First-principles data

Q: What does DFT (r2SCAN) give for Sc₃Sb₂Bi (space group #194)?
A: The D_calc is 6.198 g cm⁻³, the mean NN distance is 2.954 Å, the cell length a is 4.196 Å, the unit-cell parameter c is 20.64 Å and the average distance from the Sb site to its 6 nearest neighbors is 2.945 Å.

Task: estimate the PET-OMAD-S (machine-learned potential) result for BeHgSnSe₄ (space group #82).
Answer: volume 25 Å³ per atom